Computed values

| Formula | Symmetry | Functional | net magnetization [μB per atom] |
|---|---|---|---|
| Ba2Ni(OH)6 | P21/c | r2SCAN+U | 0.00 |
| Sr4MgFe3O12 | Im-3m | r2SCAN+U | 0.56 |
| NpB6 | Pm-3m | r2SCAN | 0.00 |
| SnVO4 | Cmmm | r2SCAN+U | 0.17 |
| TlMnRuO6 | P312 | r2SCAN | 0.00 |
| Cs2NpV3F12 | C2/m | r2SCAN+U | 0.67 |
| CuCrF5 | C2/m | r2SCAN+U | 0.00 |
| TlNiMo2O8 | P-3m1 | r2SCAN+U | 0.00 |
| In2GaPuBr6 | R3 | r2SCAN+rVV10 | 0.50 |
| ZnVO(SeO3)2 | P21/c | r2SCAN+U | 0.05 |
| HfNbO4 | Cmmm | r2SCAN | 0.00 |
| La2Fe2I | P63/mmc | r2SCAN+rVV10 | 0.00 |
| Rb2TlNi2F7 | I4/mmm | r2SCAN+U | 0.00 |
| KGdBeSe3 | Cmcm | r2SCAN+rVV10 | 0.00 |
| CoAgAl2 | P4/mmm | r2SCAN | 0.00 |
| LiPu2Br6 | P-31m | r2SCAN+rVV10 | 1.22 |
| Ac3PdO6 | P-1 | r2SCAN | 0.00 |
| YMn3Si2 | C2/m | r2SCAN | 0.00 |
| GdYPI2 | P3m1 | r2SCAN+rVV10 | 0.00 |
| RbCrBr3 | P-1 | r2SCAN+U+rVV10 | 0.00 |
| Zn2CoO4 | P4122 | r2SCAN+U | 0.00 |
| LaFeTeO6 | P-31c | r2SCAN+U | 0.00 |
| β-Cu2P2O7 | C2/m | r2SCAN+U | 0.00 |
| KCoMnCl5 | C2/c | r2SCAN+U+rVV10 | 0.00 |
| YbSe2 | P4/nmm | r2SCAN | 0.21 |
| Ba4ZnIr3O12 | R-3m | r2SCAN | 0.00 |
| Ta5Fe4P4 | I4/m | r2SCAN | 0.00 |
| AcTcPO | P4/nmm | r2SCAN | 0.08 |
| pyrochlore La2Ir2O7 | - | r2SCAN | 0.00 |
| CsK2PuCl5 | Immm | r2SCAN+rVV10 | 0.67 |
| MnIn2AlS6 | C2/c | r2SCAN | 0.00 |
| NaMoSi2O6 | C2/c | r2SCAN+U | 0.00 |